Hf3ScAs2 in P-4m2 / r²SCAN / mean atomic volume 18.8 Å³/atom